DFT results

[r2SCAN+rVV10] (101) surface of α-cristobalite SiO₂ with 4.9 Q³ silanols/nm², band of the O-H stretch of hydrogen-bonded OH bonded to Si (one mode per cell) at the reacting site before the step O-Hf(C5H5)2Cl* + H2O → O-Hf(C5H5)2(OH)* + HCl (earlier: HfCp2Cl2 binds at O-H and loses Cl as HCl), 1.6 nm² surface cell (remark: such values missed their lab check in r2SCAN+rVV10): wave number (harmonic) = 3558 cm-1, harmonic wavenumber with deuterium substituted for hydrogen = 2592 cm-1
[RPBE at r2SCAN's lattice] monoclinic ZrO2 (space group P21/c), N on O's site next to Ti on Zr's site, charge +4, at a 3-fold site of O, C1 symmetry, local vibrational mode: the 2nd highest of 2, an asymmetric O-N-O stretch (remark: its lab check passed, but had no case like this): wave number within the harmonic approximation = 885 cm-1
[r²SCAN] cubic Sc₂O₃ (space group No. 206), nitrogen substitutional on oxygen neighboring a scandium vacancy (N_O–V_Sc), charge +1, C1 symmetry, local vibrational mode: the 2nd highest of 2, an asymmetric O-N-O stretch (remark: its lab check passed, but had no case like this): wave number within the harmonic approximation = 861 cm-1, harmonic wavenumber after ¹⁴N → ¹⁵N isotopic substitution at the defect N atom = 846 cm-1
[GGA-PBEsol] Si(111), with one OH on each top Si atom, band of the Si-O stretch of OH bonded to Si (5 modes per cell) at the reacting site before the step O-H* + SiMe3(NMe2) → O-SiMe3* + HNMe2, 1.2 nm² cell (remark: an idealized termination): intensity-weighted band centre (harmonic) = 813 cm-1
[r2SCAN+rVV10] a-Al₂O₃ with 7.2 surface OH sites per nm², band of the O-H stretch of hydrogen-bonded OH bonded to three Al (one mode per cell) at the reacting site before the step O-H* + HfCl4 → O-HfCl3* + HCl, 1.1 nm² surface cell (remark: such values missed their lab check in r2SCAN+rVV10; one small patch, and a learned potential made the glass; other bonds also changed, which the equation doesn't show): wave number (harmonic) = 2180 cm-1, harmonic wavenumber with deuterium substituted for hydrogen = 1607 cm-1
[r2SCAN+rVV10] hydroxylated (1̄11) face of monoclinic-phase HfO₂ with singly coordinated OH at 2.3 nm⁻² and bridging OH at 2.3 nm⁻², band of the antisymmetric deformation of CH3 bonded to C (mixed with the scissor of CH2 bonded to two C; 2 modes per cell) at the reacting site after the step O-H* + Si(nPr)Cl3 → O-Si(nPr)Cl2* + HCl, 1.3 nm² surface cell (remark: such values missed their lab check in r2SCAN+rVV10; the product may have lower forms): intensity-weighted band centre (harmonic) = 1491 cm-1, harmonic wavenumber with deuterium substituted for hydrogen = 1081 cm-1
[r²SCAN] GaN, lithium substitutional on gallium neighboring a magnesium substitutional on gallium (Li_Ga–Mg_Ga), charge -1, C1 but nearly Cs symmetry, local vibrational mode: the 3rd highest of 5, mostly of atoms other than the defect's Li, in a phonon gap (remark: its lab check passed, but had no case like this; a nearby empty level may soften the modes too much): wave number within the harmonic approximation = 411 cm-1, harmonic mode frequency ω (defect Li as ⁶Li instead of ⁷Li) = 413 cm-1, mode wavenumber in the harmonic approximation (one N 2.17 Å from the defect's Li labelled as ¹⁵N rather than ¹⁴N) = 404 cm-1
[RPBE at r2SCAN's lattice] 4H-SiC, scandium substitutional on silicon neighboring an oxygen interstitial defect (Sc_Si–Oᵢ), 4H polytype, charge -1, Cs symmetry, local vibrational mode: the highest of 3, an asymmetric C-O-Si stretch: wave number within the harmonic approximation = 1195 cm-1
[rev-vdW-DF2] clean Mo(110) surface, band of the O-C stretch of CH3 bonded to O (one mode per cell) at the reacting site before the step OMe* → H2C=O* + H* (earlier: OMe is adsorbed alone), 1.1 nm² surface cell (remark: such values missed their lab check in r2SCAN+rVV10): wave number (harmonic) = 973 cm-1
[rev-vdW-DF2] clean Rh(111) surface, band of the rock of NH2 bonded to N and Rh (mixed with the twist of NH2 bonded to N and Rh; bend of NH bonded to N and two Rh; one mode per cell) at the reacting site after the step N2H4 → NHNH2* + H* (N2H4 dissociates at a bond to H), 1.0 nm² surface cell (remark: such values missed their lab check in r2SCAN+rVV10; the product may have lower forms): wave number (harmonic) = 612 cm-1
[r²SCAN] GaAs, magnesium substitutional on gallium neighboring a nitrogen substitutional on arsenic (Mg_Ga–N_As), charge -1, C3v symmetry, local vibrational mode: the 2nd highest of 3, mainly a stretch of Mg-N: wave number within the harmonic approximation = 480 cm-1, harmonic mode frequency ω (64-site supercell, Brillouin zone sampled at one point) = 488 cm-1, harmonic wavenumber after ¹⁴N → ¹⁵N isotopic substitution at the defect N atom = 467 cm-1, harmonic vibrational wavenumber after ²⁴Mg → ²⁶Mg substitution of the defect Mg atom = 478 cm-1
[r²SCAN] 2H-WS2 (space group P63/mmc), Cl on S's site next to interstitial H, 2H polytype, at the measured lattice, charge -1, Cs symmetry, local vibrational mode: the highest of 5, mainly a stretch of W-H: wave number within the harmonic approximation = 1351 cm-1, harmonic LVM frequency ω after D-for-H substitution at the defect = 960 cm-1
[r2SCAN+rVV10] Ru(0001) + 1/4 ML O (hcp hollows, 2×2), band of the umbrella of CH3 bonded to C (one mode per cell) at the reacting site after the step Pt(MeCp)Me3 → Pt(MeCp)Me2* + Me*, 1.0 nm² surface cell (remark: such values missed their lab check in r2SCAN+rVV10; the product may have lower forms): wave number (harmonic) = 1395 cm-1
[rev-vdW-DF2] AlN(10-10), with one NH2 on each top Al and one H on each top N, band of the antisymmetric N-H stretch of weakly hydrogen-bonded NH2 bonded to Al (2 modes per cell) at the reacting site after the step N-H* + N-Hf(NH2)3* → (N)2Hf(NH2)2* + NH3 (earlier: HfCl4 binds at N-H and loses Cl as HCl, then NH3 replaces the grafted group's Cl with NH2, releasing HCl (three times)), 0.9 nm² cell (remark: the product may have lower forms): intensity-weighted band centre (harmonic) = 3481 cm-1
[r2SCAN+rVV10] β-Si3N4(0001) with 6.0 NH2 and 6.0 NH per nm², band of the antisymmetric N-H stretch of weakly hydrogen-bonded NH2 bonded to Hf and Si (the higher in wavenumber of 2 such; one mode per cell) at the reacting site after the step N-HfCl2(NH2)* + NH3 → N-HfCl(NH2)2* + HCl (earlier: HfCl4 binds at N-H and loses Cl as HCl, then NH3 replaces the grafted group's Cl with NH2, releasing HCl), 1.5 nm² cell (remark: such values missed their lab check in r2SCAN+rVV10; the product may have lower forms): wave number (harmonic) = 3597 cm-1, harmonic wavenumber with deuterium substituted for hydrogen = 2653 cm-1
[r2SCAN+rVV10] clean Ir(111) surface, band of the C-H stretch of CH3 bonded to C (the lower in wavenumber of 2 such; one mode per cell) at the reacting site after the step Pt(MeCp)Me3 → Pt(MeCp)Me2* + Me*, 1.0 nm² surface cell (remark: such values missed their lab check in r2SCAN+rVV10; other bonds also changed, which the equation doesn't show; the product may have lower forms): wave number (harmonic) = 2843 cm-1, Morse estimate of the anharmonic vibrational wave number = 2714 cm-1, harmonic wavenumber with deuterium substituted for hydrogen = 2067 cm-1
[GGA-PBEsol] Ge, fluorine interstitial defect neighboring an oxygen interstitial defect (Fᵢ–Oᵢ), at the measured lattice, charge +1, Cs symmetry, local vibrational mode: the 2nd highest of 4: harmonic mode frequency ω (64-site supercell, Brillouin zone sampled at one point) = 527 cm-1
[GGA-PBEsol] H₂S/zb-ZnS(110) (one molecule per top-layer Zn, 1/3 dissociated into SH and H), band of the bend of SH bonded to Hf and Zn (the highest in wavenumber of 4 such; one mode per cell) at the reacting site after the step S-H* + HfCl4 → S-HfCl3* + HCl, 1.2 nm² surface cell (remark: the product may have lower forms): wave number (harmonic) = 614 cm-1
[HSE06 at r2SCAN's lattice] cubic Y₂O₃ (space group No. 206), zirconium substitutional on yttrium neighboring a hydrogen interstitial defect (Zr_Y–Hᵢ), charge -1, C1 symmetry, local vibrational mode: the 2nd highest of 3: wave number within the harmonic approximation = 1112 cm-1